Simulation summary

We ran GGA-PBE on Ta3Pb3Se4S2 (P321) and found that its mixing energy relative to TaPbSe<sub>2</sub> and TaPbS<sub>2</sub> in the P-6m2 structure is 0.184 meV per atom.